yttrium iridium germanide (Y₅Ir₂Ge) (I4/mcm, tetragonal) by r2SCAN meta-GGA => ⟨q_Bader⟩(Y) 1.47 e, ⟨q_Bader⟩(Ir) -2.48 e, ⟨q_Bader⟩(Ge) -2.31 e
MnRh₁₄Ir intermetallic (P4/mmm, tetragonal) by r2SCAN meta-GGA => ⟨q_Bader⟩(Mn) 0.91 e, ⟨q_Bader⟩(Rh) -0.05 e, ⟨q_Bader⟩(Ir) -0.18 e